Formula; Space group; Case; Method; Remark; Result
Ta3NbW2C3; P3m1; P3m1 order with 12% unlike pairs; mBEEF; -; D(E) averaged from about 0.4 eV below to about 0.4 eV above EF 0.338 states/eV per atom
CaCrCoC2; I-4m2; spins parallel; TM; -; "D(E) averaged from about 0.4 eV below to about 0.4 eV above EF 0.590 states/eV per atom; spin polarisation in the vicinity of the Fermi level -18.17 %"
ZrSnPt3Se10; P3m1; +1.6% biaxial strain in the (0001) plane; r2SCAN+D3(BJ); -; "D(E) averaged from about 0.4 eV below to about 0.4 eV above EF 0.171 states/eV per atom; strain energy Es 5.840 meV/atom; average in-plane stress (σxx + σyy)/2 (tensile > 0) 2.543 GPa"
InGaSe2; R-3m; -; DFT-HSE06; -; D(E) averaged from about 0.4 eV below to about 0.4 eV above EF 0.152 states/eV per atom
ZrNbCu2Sn4; Cm; -; DFT-PBEsol; -; "D(E) averaged from about 0.4 eV below to about 0.4 eV above EF 0.336 states/eV per atom; maximum phonon frequency at Γ (simulation cell) 223.1 cm⁻¹; E − E(P4mm ordering) -2.605 meV/atom"
CaRuNi3O8; R-3m; on the lattice of BaRuNi3O8; SOGGA11; -; "D(E) averaged from about 0.4 eV below to about 0.4 eV above EF 0.580 states/eV per atom; spin polarisation in the vicinity of the Fermi level 19.29 %; highest spin moment of any atom 1.360 μB"
Pd5Ni2Si2Ge2; P3m1; -; DFT-PBEsol; -; D(E) averaged from about 0.4 eV below to about 0.4 eV above EF 0.384 states/eV per atom
Ti2ZrMoSe8; C2/m; +1.5% biaxial strain in the (100) plane; DFT-HSE06; -; "D(E) averaged from about 0.4 eV below to about 0.4 eV above EF 0.193 states/eV per atom; spin polarisation in the vicinity of the Fermi level 67.65 %; highest spin moment of any atom 1.805 μB"
MoAl5; R-3c; -; WC; -; D(E) averaged from about 0.4 eV below to about 0.4 eV above EF 0.267 states/eV per atom
NbPt3S8; P-3m1; -; DFT (LDA); -; D(E) averaged from about 0.4 eV below to about 0.4 eV above EF 0.210 states/eV per atom
As10Te3; R-3m; -; TM; -; D(E) averaged from about 0.4 eV below to about 0.4 eV above EF 0.176 states/eV per atom
HfZrSbAs; P-6m2; -; DFT (LDA); -; D(E) averaged from about 0.4 eV below to about 0.4 eV above EF 0.306 states/eV per atom
Sc4Rh8Zn2AlGa; I4/mmm; -; DFT-PBEsol; -; D(E) averaged from about 0.4 eV below to about 0.4 eV above EF 0.326 states/eV per atom
Yb3Ag2HgGe3; Ima2; -; DFT-HSE06; -; D(E) averaged from about 0.4 eV below to about 0.4 eV above EF 0.547 states/eV per atom
Hf4S5Te3; P3m1; -; MGGAC; -; D(E) averaged from about 0.4 eV below to about 0.4 eV above EF 0.211 states/eV per atom
CeCuHf2N4; Cmcm; +2.4% biaxial strain in the (001) plane, other dimensions held; DFT-PBEsol; -; "D(E) averaged from about 0.4 eV below to about 0.4 eV above EF 0.928 states/eV per atom; spin polarisation in the vicinity of the Fermi level 47.27 %; highest spin moment of any atom 0.434 μB; strain energy Es 23.26 meV/atom; average in-plane stress (σxx + σyy)/2 (tensile > 0) 12.10 GPa"
IrAlO4; I4_1md; -; optB88-vdW; -; D(E) averaged from about 0.4 eV below to about 0.4 eV above EF 0.324 states/eV per atom
Cr2CN; P-6m2; -; TPSS; -; D(E) averaged from about 0.4 eV below to about 0.4 eV above EF 0.515 states/eV per atom
Si9C7; R3m; at 0.5 GPa; GFN1-xTB (tight binding); -; D(E) averaged from about 0.4 eV below to about 0.4 eV above EF 0.195 states/eV per atom
Re3TiS4Te4; R3m; -; MS0; -; D(E) averaged from about 0.4 eV below to about 0.4 eV above EF 0.440 states/eV per atom
LaMnSiN; P4/nmm; spins alternating (110) planes; HSE12; -; "D(E) averaged from about 0.4 eV below to about 0.4 eV above EF 0.171 states/eV per atom; highest spin moment of any atom 3.369 μB"
Co3GeTe4; I-42m; no spin; DFT-HSE06; doubtful: it relaxed to a cell whose proportions differ from the given one's by over 8%; D(E) averaged from about 0.4 eV below to about 0.4 eV above EF 0.706 states/eV per atom
Mg2Co10As3P; C2; -; DFT-PBEsol; -; "D(E) averaged from about 0.4 eV below to about 0.4 eV above EF 1.094 states/eV per atom; spin polarisation in the vicinity of the Fermi level -28.73 %; highest spin moment of any atom 0.942 μB"
Ti5Ir6Al; Immm; -; optB88-vdW; -; D(E) averaged from about 0.4 eV below to about 0.4 eV above EF 0.673 states/eV per atom